{"formula": "gallium nitride (GaN)", "sg": "P6₃mc, #186", "case": "Co_Ga at an a-type edge threading dislocation, Burgers vector 1/3⟨11-20⟩, line along [0001], glide plane (1-100), core structure: 8 ring, one defect per 10.4 Å of line", "xc": "r²SCAN", "distance between Co and its closest neighboring atom at the core, charge -1 [Å]": 2.02, "Löwdin Q(Co), core site, charge state -1 [e]": 1.24, "Hirshfeld μ(Co), core site, charge state -1 [Bohr magnetons]": 2.57, "distance r from the core center, most stable site, charge state -1 [Å]": 2.4, "percentage excess in Voronoi volume, in the pristine core, at its preferred site in charge state -1 [%]": 15.6}
{"formula": "single interstitial Co atom in a-GeSe", "case": "charge state +3, averaged over the lowest-energy site in each cell", "xc": "r²SCAN", "remark": "this method missed its lab check; a learned potential made the glass", "NN distance around Co [Å]": 2.28}